Computed values

PbHgSSe (P2/m) / rSCAN / electronic DOS in a window of about ±0.2 eV centered on the Fermi energy: 0.208 states/eV per atom
PtCoNi (P3m1) / vdW-DF-C09 / electronic DOS in a window of about ±0.2 eV centered on the Fermi energy: 1.143 states/eV per atom / spin polarization near the Fermi level: -66.32 % / maximum spin magnetic moment on a single atom: 1.825 μB
Cs2IrF6 (Fm-3m), +1% biaxial strain in the (111) plane / GGA-PBEsol / electronic DOS in a window of about ±0.2 eV centered on the Fermi energy: 0.909 states/eV per atom / spin polarization near the Fermi level: -99.54 % / maximum spin magnetic moment on a single atom: 0.489 μB / strain energy E$_{s}$: 0.271 meV atom⁻¹ / avg. in-plane stress (+ = tension): 0.231 GPa
Mg$_{3}$LiCu$_{2}$ (P4/mmm) / PBEsol+D3(BJ) / electronic DOS in a window of about ±0.2 eV centered on the Fermi energy: 0.343 states/eV per atom
Co$_{3}$AgNi$_{4}$ (P4/mmm), constrained to the Co$_{3}$CuNi$_{4}$ lattice / GGA-PBEsol / electronic DOS in a window of about ±0.2 eV centered on the Fermi energy: 1.026 states/eV per atom / spin polarization near the Fermi level: -70.52 % / maximum spin magnetic moment on a single atom: 1.629 μB
Co2Pd2Pt (I4mm), on the lattice of Co2Pd2Ni / DFT-LDA / electronic DOS in a window of about ±0.2 eV centered on the Fermi energy: 1.160 states/eV per atom / spin polarization near the Fermi level: -13.35 % / maximum spin magnetic moment on a single atom: 1.693 μB / element-resolved orbital moment for the most magnetic element: 0.053 μB
B2 RhAl (Pm-3m), -0.75% biaxial strain in the (001) plane / r²SCAN / electronic DOS in a window of about ±0.2 eV centered on the Fermi energy: 0.274 states/eV per atom / mean Fermi speed: 5.685 10⁵ m/s / strain energy E$_{s}$: 1.791 meV atom⁻¹ / avg. in-plane stress (+ = tension): -2.770 GPa
V$_{6}$N (P$\bar{3}$1m), constrained to the Mn$_{6}$N lattice / HSE / electronic DOS in a window of about ±0.2 eV centered on the Fermi energy: 0.725 states/eV per atom
Fe$_{5}$Hg (Cmmm) / HISS / electronic DOS in a window of about ±0.2 eV centered on the Fermi energy: 0.358 states/eV per atom / spin polarization near the Fermi level: -37.74 % / maximum spin magnetic moment on a single atom: 3.405 μB
Ru$_{4}$IrRhSi$_{2}$ (P$\bar{4}$m2) / r²SCAN / electronic DOS in a window of about ±0.2 eV centered on the Fermi energy: 0.958 states/eV per atom
Cd$_{4}$SnTe$_{5}$ (I4/mmm) / rMGGAC / electronic DOS in a window of about ±0.2 eV centered on the Fermi energy: 0.177 states/eV per atom
A15 W / LAK (remark: doubtful) / electronic DOS in a window of about ±0.2 eV centered on the Fermi energy: 0.290 states/eV per atom
CaEuMg4Cu4 (P-1) / MS-PBEl / electronic DOS in a window of about ±0.2 eV centered on the Fermi energy: 0.747 states/eV per atom / spin polarization near the Fermi level: 39.67 % / maximum spin magnetic moment on a single atom: 6.574 μB
PbGe$_{4}$ (R$\bar{3}$m) / r²SCAN / electronic DOS in a window of about ±0.2 eV centered on the Fermi energy: 0.292 states/eV per atom
L12 FePt3 (Pm-3m), at 7.5 GPa / GGA-PBEsol (remark: not the ground state) / electronic DOS in a window of about ±0.2 eV centered on the Fermi energy: 1.185 states/eV per atom / mean Fermi speed: 3.110 10⁵ m/s / spin polarization near the Fermi level: -41.20 % / maximum spin magnetic moment on a single atom: 3.117 μB [measured: FePt3 (Cu3Au type, Pm-3m) at ambient pressure: ordered moment = 3.3 μB (for Fe, atomically ordered, neutron diffraction)]
W$_{2}$Ru$_{5}$ (R$\bar{3}$m), +2.4% biaxial strain parallel to (0001), zero out-of-plane strain / r²SCAN / electronic DOS in a window of about ±0.2 eV centered on the Fermi energy: 1.129 states/eV per atom / strain energy E$_{s}$: 35.40 meV atom⁻¹ / avg. in-plane stress (+ = tension): 15.31 GPa
Co$_{2}$MgSi (Fm$\bar{3}$m) / BEEF-vdW / electronic DOS in a window of about ±0.2 eV centered on the Fermi energy: 0.584 states/eV per atom / mean Fermi speed: 2.589 10⁵ m/s / Hill-averaged shear modulus G$_{H}$: 87.92 GPa / VRH-averaged elastic modulus E: 223.8 GPa / elastic modulus C$_{11}$: 257.8 GPa / elastic modulus C$_{12}$: 117.0 GPa
PtCu$_{3}$ (Pmm2), uniaxial strain ε = -2% along [010] / GGA-PBEsol / electronic DOS in a window of about ±0.2 eV centered on the Fermi energy: 0.338 states/eV per atom / mean Fermi speed: 6.146 10⁵ m/s / strain energy E$_{s}$: 3.972 meV atom⁻¹ / σ (uniaxial, tension positive): -4.979 GPa
Ag4Au5Zn (P2/m) / r2SCAN+rVV10 / electronic DOS in a window of about ±0.2 eV centered on the Fermi energy: 0.262 states/eV per atom
HfTa$_{2}$S$_{2}$Se$_{4}$ (P3m1) / TASK / electronic DOS in a window of about ±0.2 eV centered on the Fermi energy: 0.529 states/eV per atom
IrPd$_{5}$Si$_{3}$ (I$\bar{4}$m2) / BEEF-vdW / electronic DOS in a window of about ±0.2 eV centered on the Fermi energy: 0.356 states/eV per atom
VPt$_{2}$Se$_{3}$Te$_{3}$ (P31m) / rev-vdW-DF2 / electronic DOS in a window of about ±0.2 eV centered on the Fermi energy: 0.583 states/eV per atom / spin polarization near the Fermi level: 67.54 % / maximum spin magnetic moment on a single atom: 1.392 μB
Sc$_{4}$ZrLi$_{5}$ (P4/mmm) / rev-vdW-DF2 / electronic DOS in a window of about ±0.2 eV centered on the Fermi energy: 1.360 states/eV per atom
V$_{4}$WRu (P4/mmm) / r²SCAN / electronic DOS in a window of about ±0.2 eV centered on the Fermi energy: 0.588 states/eV per atom
Ti$_{3}$Pd$_{5}$ (P4/mmm), pressure: 5 GPa / vdW-DF3-opt1 / electronic DOS in a window of about ±0.2 eV centered on the Fermi energy: 0.655 states/eV per atom
CrMn2Co (Fm-3m) / WC (remark: doubtful) / electronic DOS in a window of about ±0.2 eV centered on the Fermi energy: 0.427 states/eV per atom / mean Fermi speed: 2.759 10⁵ m/s / spin polarization near the Fermi level: 52.56 % / maximum spin magnetic moment on a single atom: 2.832 μB
CoAl$_{2}$Ge$_{2}$ (C2/m) / GGA-PBEsol / electronic DOS in a window of about ±0.2 eV centered on the Fermi energy: 0.325 states/eV per atom
NbMoTe$_{4}$, two-dimensional crystal / GGA-PBEsol / electronic DOS in a window of about ±0.2 eV centered on the Fermi energy: 0.339 states/eV per atom
CuAgIrBr$_{6}$ (R3) / r2SCAN+D3(BJ) / electronic DOS in a window of about ±0.2 eV centered on the Fermi energy: 0.688 states/eV per atom / spin polarization near the Fermi level: -77.08 % / maximum spin magnetic moment on a single atom: 0.387 μB
IrNi5 (P-62m), at 16 GPa / HSE (remark: doubtful: the cells may be in different spin or electronic states, so their differences needn't come from the stated change) / electronic DOS in a window of about ±0.2 eV centered on the Fermi energy: 0.350 states/eV per atom / spin polarization near the Fermi level: -37.76 % / maximum spin magnetic moment on a single atom: 0.917 μB
WOI$_{3}$ (C2/m) / MS-PBEl / electronic DOS in a window of about ±0.2 eV centered on the Fermi energy: 0.772 states/eV per atom
Ca2ZnSi (Fm-3m) / r²SCAN / electronic DOS in a window of about ±0.2 eV centered on the Fermi energy: 0.241 states/eV per atom / mean Fermi speed: 4.396 10⁵ m/s / Hill-averaged shear modulus G$_{H}$: 34.26 GPa / VRH-averaged elastic modulus E: 81.84 GPa / elastic modulus C$_{11}$: 78.64 GPa / elastic modulus C$_{12}$: 27.67 GPa